| Crystal | Space group | Case | Method | Remark | Solute–vacancy binding energy (positive = attractive) [eV] |
|---|---|---|---|---|---|
| hexagonal MoC | P-6m2 | Re diffusion via vacancies, on the Mo sublattice, in a pair with one Mo vacancy | PBEsol on r²SCAN geometries | not checked against measurements; a structure wasn't relaxed in its final electronic state | 0.07 |
| NbC | Fm-3m | Ge migration by the vacancy mechanism, on Nb's site, paired with a vacancy of Nb | RPBE on r²SCAN geometries | not checked against measurements; the ideal crystal is unstable in this method | -0.04 |
| hexagonal TaN | P-6m2 | Li diffusion via vacancies, on the Ta sublattice, in a pair with one Ta vacancy | optB86b-vdW on r²SCAN geometries | not checked against measurements; a structure wasn't relaxed in its final electronic state | 0.71 |
| cubic OsAl | Pm-3m | Ca diffusion via vacancies, on the Os sublattice, in a pair with one Os vacancy | r2SCAN | not checked against measurements | 0.47 |